compound  symmetry  case  functional  remark  result
reaction MoO2Cl2* + SiH3* → MoO2Cl* + SiH3Cl* on Si-terminated hexagonal MoSi2(10-11)  -  -  r2SCAN+rVV10//rev-vdW-DF2  this method puts whole depositions too far uphill  reaction energy (each species adsorbed separately) 0.74 eV
SiH3SiH2SiH2 adsorbed on Si-terminated TiSi(210) (axes b < c < a)  -  -  rev-vdW-DF2  an adsorbate has partly split  net Bader charge on the adsorbate -0.89 e; work function change on adsorption (one adsorbate per 0.97 nm²) 0.17 eV; highest harmonic wavenumber of the adsorbate 2084 cm-1
clean RuAl(110)  -  Si atom (in H4NSi3; bonded to H and N, and to 2 Ru and 2 Al of the surface) of reacted trisilylamine (split into H4NSi3 (on Al and Ru) and 5 × H (on Ru)), surface concentration Γ = 1.00 nm⁻²  PBEsol ΔSCF on r2SCAN+rVV10 geometries  not checked against measurements; other products may be lower  core-level Si 2p3/2 binding-energy shift (relative to Si bonded to 3 H and N in gaseous SiH3(NSi2H6), after adding the adsorbate-free surface's work function) -2.74 eV
isolated neutral Cu–Br atom pair  -  lowest electronic state found, relative to the separated-atom limit  scalar-relativistic ωB97M-V  not checked against measurements  interaction energy (2 Å apart) -3.186 eV
wurtzite-type AlN with indium substituted on 4.17% and lutetium on 4.17% of the cation sites  -  zero stress, one Al44In2Lu2N48 special quasirandom structure (SQS), single-domain  PBEsol  not checked against measurements  elastic constant C11 350 GPa; elastic constant C12 135 GPa; elastic constant C13 110 GPa; elastic constant C33 325 GPa; elastic constant C44 102 GPa
gas-phase dissociation SnCl2(OMe)⁻ → SnCl2 + OCH3⁻  -  -  ωB97M-V//ωB97X-D3(BJ)  not checked against measurements  dissociation energy at 0 K 3.63 eV
otherwise hydrogen-terminated Si(110) surface  -  band of the Si-H stretch of SiH bonded to Ge and two Si (one mode per cell) at the reacting site before the step GeH3* → GeH* + H2(g) (at two bonded surface atoms (Ge-GeH3 and Ge-H)), 1.3 nm² per periodic cell  rev-vdW-DF2  -  mean length of the stretching bonds 1.507 Å
Si–Si bond scission in SiH2(OH)-Si(SiH3)2GeH3 (SiGe cluster model) by aqueous F⁻  -  3 extra explicit H2O, [etchant] = 1 M, associative pathway  LC-ωPBE-D3(BJ)/SMD//B3LYP-D4  this method missed its lab check  Gibbs energy barrier at 25 °C (largest rise from the reactants or any minimum reached first) 48.5 kJ/mol; log10 of the Eyring rate per bond in s⁻¹ (25 °C, 1 mol/L of etchant) 4.3
the reaction MoF* + H* → Mo* + HF* on Mo/N-terminated β-Mo2N(001)  -  -  rev-vdW-DF2  this method missed its lab check; the saddle is only one stage's, and another may be higher; DFT didn't follow the whole path  activation barrier from the separately adsorbed reactants 2.32 eV
a-InGaZnO (In:Ga:Zn = 5:1:3)  -  In atom (bonded to 5 O; to 4 O without the defect; 2.55 Å from the defect) at interstitial H (charge -1; as a hydroxyl; nearest metals Zn at 2.4 Å, In at 2.6 Å, Zn at 2.6 Å, In at 2.7 Å and Zn at 2.9 Å)  LAK on r2SCAN geometries  such values missed their lab check, which had only other elements; a learned potential made the glass; it may ionize in a larger cell; metals trap two of the electrons, and in HSE06 such forms are almost never as stable as charge +1; includes a lasting rearrangement of the glass  quadrupole coupling C_Q of ¹¹⁵In 270 MHz
wurtzite AlN  P6_3mc  native N interstitial (N(i)), charge 0, spin 1/2, about Cs symmetry, nucleus: Al with 4 N at 1.84 to 1.88 Å, 2.56 Å from the atom with the most spin, mean of 2 alike  HSE06  -  quadrupole coupling eQVzz/h of ²⁷Al 8.31 MHz; field-gradient asymmetry η 0.14; net spin on the atom (in its Voronoi cell) 0.022 electrons; net s spin on the atom (in its PAW sphere) 0.007 electrons; net p spin on the atom (in its PAW sphere) 0.014 electrons; net d spin on the atom (in its PAW sphere) 0.008 electrons
hydrogen-covered (0001) face of 4H-SiC with bilayer-high surface steps  -  reaction SiH3(g) + H* → SiH4(g) (abstraction by a radical) at a surface C atom at a step's edge, in-plane supercell area 2.62 nm²  HSE06-D3(BJ)//r2SCAN+rVV10  not checked against measurements  adsorption energy before reaction (negative if bound) -0.34 eV; reaction energy (from the separated reactants to the separated products) 0.50 eV; reaction energy (from the separated reactants to the adsorbed products, before desorption) 0.19 eV; desorption energy of the gaseous product 0.31 eV